According to RPBE ΔSCF on r2SCAN+rVV10 geometries, a surface Ni atom (bonded to 9 Ni, and to Mo of the adsorbate; level with the adsorbate-free surface's top heavy atom) beside the adsorbed product of the step MoO2Cl2 → MoO2Cl* + Cl* on adsorbate-free Ni(111) (adsorbed at an areal density of 1.20/nm²) (remark: its lab check passed, but had no case like this; the product may have lower forms; about the mean of a spin-split line) has a ΔBE(Ni 2p3/2) vs. the substrate peak of 0.44 eV.

At the RPBE ΔSCF on r2SCAN+rVV10 geometries level, a surface Ni atom (bonded to 4 Si, and to O of the adsorbate; 0.1 Å above the adsorbate-free surface's top heavy atom) beside intact adsorbed Si(OEt)4 on bare NiSi(010), in the setting Pnma, whose b is the shortest axis (coverage 0.44 per nm²) (remark: its lab check passed, but had no case like this; the thin slab distorts; the surface is metastable, as it has a lower form) shows a ΔBE(Ni 2p3/2) vs. the substrate peak of -0.83 eV.

According to r2SCAN ΔSCF on r2SCAN+rVV10 geometries, a Ni atom (in C3NiO3; bonded to 3 C, and to 3 Rh of the surface) of the adsorbed product of the step Ni(CO)4 → Ni(CO)3* + CO* on bare Rh(111) (coverage 1.01 per nm²) (remark: not checked against measurements; the product may have lower forms; less sure for a transition metal in a compound) has a XPS chemical shift of Ni 2p3/2 vs. Ni bonded to 4 C in Ni(CO)4(g) (adsorbate-free surface work function added) of -3.64 eV, a Ni 2p3/2 binding-energy shift excluding final-state relaxation, with the pre-adsorption surface work function added (reference: Ni bonded to 4 C in gas-phase Ni(CO)4) of -1.21 eV and a final-state (FS) term of the Ni 2p3/2 CLS (ref. Ni bound to 4 C in Ni(CO)4 gas, adsorbate-free surface WF added) of -2.43 eV.

According to HSE06 ΔSCF on r2SCAN+rVV10 geometries, a Ni atom (in C10H10Ni; bonded to 8 C) of reacted NiCp2 (turned into C11H13Ni (with CH3 from the slab, on Si)) on trimethylsilylated α-cristobalite SiO2(101) (2.4 OSiMe3/nm², 2.4 OH/nm²) (adsorbed at an areal density of 0.61/nm²) (remark: not checked against measurements; one of several forms of this termination; other products may be lower; less sure for a transition metal in a compound) has a shift in Ni 2p3/2 core ionisation energy relative to nickel attached to 4 C in Ni(CO)4 gas of -2.86 eV.